Simulation summary

DFT (PBEsol) run on monoclinic CsTlIn2Br4 (space group P2/m, No. 10) (remark: doubtful) finished: hole eff. mass (directional harmonic avg.) = 1.028 m_0
SOGGA run on tetragonal LiSrBi (space group P4/nmm, No. 129) finished: hole eff. mass (directional harmonic avg.) = 0.142 m_0
DFT (PBEsol) run on monoclinic Ac2NTeI (space group C2/m, No. 12) finished: hole eff. mass (directional harmonic avg.) = 0.808 m_0, ω_max(Γ) of the simulation cell = 446.1 cm-1
DFT (PBEsol) run on triclinic CsPOBrCl3 (space group P1, No. 1) (remark: doubtful) finished: hole eff. mass (directional harmonic avg.) = 3.831 m_0